HSE06 (partly with r2SCAN force constants) + T-matrix and Boltzmann transport run on AlAs, substitutional Sb on the Al site, defect charge +2, concentration 1e20 cm⁻³, carrier-phonon scattering not included (remark: the same calculation in r2SCAN missed its lab check on dopants that give free carriers; the defect's scattering is probably a little low; from a small supercell, whose images affect the defect strongly) finished: thermal conductivity (lattice part, 200 K) = 48.8 W m-1 K-1, thermal conductivity (lattice part, 400 K) = 29.3 W m-1 K-1, thermal conductivity (lattice part, 600 K) = 21.5 W m-1 K-1
r2SCAN + T-matrix and Boltzmann transport run on InAs, substitutional Si on the In site, defect charge +1, concentration 1e20 cm⁻³, carrier-phonon scattering not included (remark: this method missed its lab check on dopants that give free carriers; the defect's scattering is probably a little low; the host's gap nearly or wholly closes in this functional) finished: thermal conductivity (lattice part, 200 K) = 24.9 W m-1 K-1, thermal conductivity (lattice part, 400 K) = 12.9 W m-1 K-1, thermal conductivity (lattice part, 600 K) = 8.35 W m-1 K-1
PBEsol (partly with r2SCAN force constants) + T-matrix and Boltzmann transport run on B3 AlP, substitutional O on the P site, 1E20 defects/cm3 of charge +1, O relaxes away from the ideal site, phonon scattering by carriers not included (remark: the same calculation in r2SCAN missed its lab check on dopants that give free carriers; the defect's scattering is probably a little low) finished: thermal conductivity (lattice part, 200 K) = 59.0 W m-1 K-1, thermal conductivity (lattice part, 400 K) = 32.3 W m-1 K-1, thermal conductivity (lattice part, 600 K) = 22.8 W m-1 K-1
HSE06 (partly with r2SCAN force constants) + T-matrix and Boltzmann transport run on AlN, substitutional Fe on the Al site, charge state +1, 4 unpaired electrons, free-carrier scattering neglected, defect concentration 1 × 10²⁰ cm⁻³, directionally averaged (remark: the same calculation in r2SCAN missed its lab check on dopants that give free carriers; the defect's scattering is probably a little low; leaves out scattering by the defect's spin or reorientation) finished: thermal conductivity (lattice part, 200 K) = 244 W m-1 K-1, thermal conductivity (lattice part, 400 K) = 123 W m-1 K-1, thermal conductivity (lattice part, 600 K) = 86.3 W m-1 K-1
PBEsol (partly with r2SCAN force constants) + T-matrix and Boltzmann transport run on 4H-SiC, substitutional Zn on the C site, 4H polytype, C(h) site, q = -1, 1 unpaired electron, no phonon-carrier scattering, defect concentration 1×10²⁰ cm⁻³, directionally averaged (remark: the same calculation in r2SCAN missed its lab check on dopants that give free carriers; the defect's scattering is probably a little low; leaves out scattering by the defect's spin or reorientation; rough, as its electronic state depends on the k-points; sensitive to a small gap between the defect's levels) finished: thermal conductivity (lattice part, 200 K) = 157 W m-1 K-1, thermal conductivity (lattice part, 400 K) = 85.5 W m-1 K-1, thermal conductivity (lattice part, 600 K) = 63.4 W m-1 K-1
HSE06 (partly with r2SCAN force constants) + T-matrix and Boltzmann transport run on GaAs, N interstitial, defect charge -1, concentration 1e20 cm⁻³, carrier-phonon scattering not included (remark: the same calculation in r2SCAN missed its lab check on dopants that give free carriers; the defect's scattering is probably a little low; from a small supercell, whose images affect the defect strongly; rough, as an atom is too loosely held to be harmonic) finished: thermal conductivity (lattice part, 200 K) = 26.6 W m-1 K-1, thermal conductivity (lattice part, 400 K) = 16.4 W m-1 K-1, thermal conductivity (lattice part, 600 K) = 12.0 W m-1 K-1
r2SCAN + T-matrix and Boltzmann transport run on cubic BAs in F-43m, interstitial C, charge +1, 1 unpaired electron, no free-carrier scattering, 1e20 defects/cm³ (remark: this method missed its lab check on dopants that give free carriers; leaves out scattering by the defect's spin or reorientation) finished: thermal conductivity (lattice part, 200 K) = 206 W m-1 K-1, thermal conductivity (lattice part, 400 K) = 135 W m-1 K-1, thermal conductivity (lattice part, 600 K) = 107 W m-1 K-1
PBEsol (partly with r2SCAN force constants) + Boltzmann transport (3- and 4-phonon and isotope scattering) run on bixbyite In₂O₃ in Ia3̄ (remark: not checked against measurements) finished: thermal conductivity (lattice part, 200 K) = 22.3 W m-1 K-1, thermal conductivity (lattice part, 300 K) = 12.8 W m-1 K-1, thermal conductivity (lattice part, 400 K) = 9.20 W m-1 K-1, thermal conductivity (lattice part, 600 K) = 6.07 W m-1 K-1; vs measured: thermal conductivity = 10 W/(m K) (300 K)
r2SCAN + T-matrix and Boltzmann transport run on diamond cubic Si in Fd-3m, Bi on Si's site, charge +1, no free-carrier scattering, 1e20 defects/cm³ (remark: this method missed its lab check on dopants that give free carriers) finished: thermal conductivity (lattice part, 200 K) = 75.5 W m-1 K-1, thermal conductivity (lattice part, 400 K) = 48.7 W m-1 K-1, thermal conductivity (lattice part, 600 K) = 36.2 W m-1 K-1
PBEsol (partly with r2SCAN force constants) + T-matrix and Boltzmann transport run on rutile SnO₂, substitutional Sc on the Sn site, direction-averaged, q = -1, n_def = 1e20 cm⁻³, carrier-phonon scattering not included (remark: the same calculation in r2SCAN missed its lab check on dopants that give free carriers; the defect's scattering is probably a little low) finished: thermal conductivity (lattice part, 200 K) = 54.5 W m-1 K-1, thermal conductivity (lattice part, 400 K) = 25.0 W m-1 K-1, thermal conductivity (lattice part, 600 K) = 16.0 W m-1 K-1
r2SCAN + T-matrix and Boltzmann transport run on ZnInGaO₄ in R3m, Li interstitial, ordered structure, charge state +1, phonon-carrier scattering neglected, defect concentration 1×10²⁰ cm⁻³, directionally averaged (remark: this method missed its lab check on dopants that give free carriers; the defect's scattering is probably a little low; the real, disordered material conducts heat much less well) finished: thermal conductivity (lattice part, 200 K) = 35.7 W m-1 K-1, thermal conductivity (lattice part, 400 K) = 15.5 W m-1 K-1, thermal conductivity (lattice part, 600 K) = 10.1 W m-1 K-1
HSE06 (partly with r2SCAN force constants) + T-matrix and Boltzmann transport run on zinc-blende Ge₀.₅Si₀.₅, substitutional Al on the Ge site, ordered cell, defect charge -1, defect density 1e20 cm⁻³, scattering by free carriers not included (remark: the same calculation in r2SCAN missed its lab check on dopants that give free carriers; the real, disordered material conducts heat much less well) finished: thermal conductivity (lattice part, 200 K) = 128 W m-1 K-1, thermal conductivity (lattice part, 400 K) = 70.6 W m-1 K-1, thermal conductivity (lattice part, 600 K) = 49.7 W m-1 K-1